Calculated properties

Q: What does r2SCAN give for Zr2W3Si (10-12) (P6_3/mmc, no. 194)?
A: The WF is 3.82 eV.

Task: estimate the r2SCAN+rVV10 result for Ta2MoN5 (023) (Cmcm, no. 63).
Answer: WF 4.85 eV

Q: What does LDA give for the (20-21) surface of Co3Ni3GeP2 (P-62m) (no spin)?
A: The WF is 5.15 eV.

Task: estimate the r2SCAN result for Sr5Pt2Zn5 (20-3) (C2/m, no. 12).
Answer: WF 2.83 eV